Calculated properties

[r²SCAN] O'3-NaNiO2 in C2/m, monoclinic, +1.5% (001) biaxial strain: net magnetic moment μ = 0.25 μB/atom